Simulation summary

| compound | space group | system | method | remark | result | measured |
|---|---|---|---|---|---|---|
| Ga3 La1 (010) surface | C2/m, #12 | film 10.6 angstroms in thickness | HSE06 | - | theoretical band-gap energy 0.0 eV | - |
| CuAlSTe | Cc | Bi substituting for Te, 1 in 8 | GGA-PBEsol | - | total magnetic moment per cell 0.989 μB; largest on-site spin moment 0.170 μB | - |
| Ba1 F1 La1 S2 (100) surface | P4/nmm, #129 | film 8.3 angstroms in thickness | PBEsol+D3(BJ) | - | electron affinity (EA) 3.6 eV | - |
| TiO2 | Pnma | (001) surface, 13.6 Å film | GGA-PBEsol | - | electron affinity (EA) 4.0 eV | TiO2 (phase not stated): electron affinity = 4.1 eV (from conduction band minimum versus vacuum) |
| Ag6 In1 Sb1 | Pmm2, #25 | Ag<sub>In</sub><sup>0</sup> center, 32-atom simulation cell | HSE06 | - | density of states within about 0.4 eV of the Fermi energy 0.227 states/eV per atom | - |
| B1 K1 S2 | R-3c, #167 | Na<sub>K</sub> center, 1 out of 6 | PET-OMAD-S (machine-learned potential) | - | ΔE<sub>sub</sub> 0.5 eV | - |
| Mn2ZrGe2 | I4/mmm | (100) surface, 3.8 Å film | HSE06 | - | density of states within about 0.2 eV of the Fermi energy 0.375 states/eV per atom; spin polarisation of the electronic states near the Fermi level 5.48 %; largest on-site spin moment 4.274 μB | - |
| Al6 Sr1 Zn2 | P4/mmm, #123 | Eu<sub>Sr</sub> center, 1 out of 4 | r²SCAN | - | density of states within about 0.4 eV of the Fermi energy 0.500 states/eV per atom; spin polarisation of the electronic states near the Fermi level 22.57 %; total magnetic moment per cell 7.174 μB; largest on-site spin moment 6.476 μB | - |
| Au1 Ca8 Pt5 | I-4, #82 | Sr<sub>Ca</sub> center (3-fold site), 1 out of 16 | HSE06 | - | density of states within about 0.4 eV of the Fermi energy 0.342 states/eV per atom | - |
| Cs2 F5 Mo1 O1 | I4mm, #107 | - | r2SCAN+D3(BJ) | - | net magnetic moment μ 0.1 Bohr magnetons per atom | - |
| Co2 Ni1 | - | thin (001)-oriented layer, ~10 Å thick ({100} of the parent cubic lattice), outermost Co replaced by Ru | HSE06 | - | theoretical band-gap energy 0.0 eV | - |
| TiO | P-62m | Ca substituting for Ti (6-fold site), 1 in 18 | r²SCAN | - | ΔE<sub>sub</sub> 0.8 eV | - |
| Ag1 La1 Mg1 Si2 (100) surface | I-4m2, #119 | film 8.5 angstroms in thickness | PBEsol+D3 | doubtful: it includes the strain energy of another functional's geometry | surface energy γ 1.6 J/m^2 | - |
| Ba3SiO5 | I4/mcm | Ru substituting for Si, 1 in 4 | mBEEF | - | total magnetic moment per cell 2.001 μB; largest on-site spin moment 1.287 μB | - |
| Cd2 Hg1 Se2 Te1 | Cm, #8 | - | HSE06 | - | cell length a 14.75 Å; cell length b 4.455 Å; length of lattice vector c 6.278 Å | - |
| Au2 Mg1 Sc2 (100) surface | P4/mbm, #127 | film 19.1 angstroms in thickness | r²SCAN | doubtful: the cells may differ in a second way, such as a distortion that only some of them made, so their differences needn't come from the stated change | density of states within about 0.2 eV of the Fermi energy 0.694 states/eV per atom | - |